Simulation summary

Task: estimate the r²SCAN+rVV10 result for an M-phase (P21/c) ZrO2 (-111) film with 5 layers of metal ions and vacuum on both sides (H2O uptake: 1 per 44 Å² per face) (remark: not checked against measurements).
Answer: average bond distance in metal layer 1 counting inward from the surface (mean of top and bottom) 2.154 Å, average bond distance in metal layer 2 counting inward from the surface (mean of top and bottom) 2.143 Å and average bond distance in metal layer 3 counting inward from the surface (mean of top and bottom) 2.142 Å

Q: What does r²SCAN+rVV10 give for an M-phase (P21/c) Hf0.5Zr0.5O2 (100) film with 8 layers of metal ions and vacuum on both sides (alternating Hf/Zr atomic layers, clean surfaces) (remark: not checked against measurements)?
A: The average bond distance in metal layer 1 counting inward from the surface (mean of top and bottom) is 2.078 Å, the average bond distance in metal layer 2 counting inward from the surface (mean of top and bottom) is 2.130 Å, the average bond distance in metal layer 3 counting inward from the surface (mean of top and bottom) is 2.135 Å and the average bond distance in metal layer 4 counting inward from the surface (mean of top and bottom) is 2.134 Å.